Simulation summary

Formula & Space group & Functional & Lattice constant a [Å] & Lattice constant c [Å] & experimental value \\
\hline
Tl & P63/mmc & revPBE+D3 & 3.496 & 5.559 & a = 3.457, c = 5.525 Å (hcp, 291 K) \\